At the r2SCAN level, hexagonal Ag$_3$Cu$_2$Ac [P6/mmm] shows a net magnetic moment of 0.00 μB per atom.

According to r2SCAN, LiZrIn2 [Cmmm] has a net magnetic moment of 0.00 μB per atom.

At the r2SCAN+rVV10 level, orthorhombic Cu$_2$RbI$_3$ [Cmcm] shows a net magnetic moment of 0.00 μB per atom.

At the r2SCAN level, hexagonal In$_3$BO$_3$ [P6$_3$/m] shows a net magnetic moment of 0.00 μB per atom.

According to r2SCAN, hexagonal MgLi$_2$Si [P-6m2] has a net magnetic moment of 0.00 μB per atom.

At the r2SCAN level, tetragonal Be$_4$YLaC$_4$ [P4/mmm] shows a net magnetic moment of 0.00 μB per atom.

At the r2SCAN level, Pb2OF2 [P42/nmc] shows a net magnetic moment of 0.00 μB per atom.

According to r2SCAN, tetragonal Ir$_2$ThGe$_2$ [P4/nmm] has a net magnetic moment of 0.00 μB per atom.

At the r2SCAN level, orthorhombic Ga$_2$Cu$_3$Y [Cmmm] shows a net magnetic moment of 0.00 μB per atom.

At the r2SCAN level, orthorhombic Ta$_2$HfB$_2$C [Cmmm] shows a net magnetic moment of 0.00 μB per atom.

At the r2SCAN+rVV10 level, monoclinic AlGa$_6$Cd [Pm] shows a net magnetic moment of 0.00 μB per atom.

At the r2SCAN+rVV10 level, cubic GaAc$_3$Br$_3$ [Pm-3m] shows a net magnetic moment of 0.00 μB per atom.